At the hybrid DFT (HSE06) level, the copper aluminum indium bromide Cu2AlInBr8 (space group C2, No. 5) (1 + 1 superlattice) shows a mean nearest-neighbour (NN) distance of indium for a coordination number of 4 of 2.531 Å and a mean nearest-neighbour (NN) distance of aluminum for a coordination number of 4 of 2.319 Å.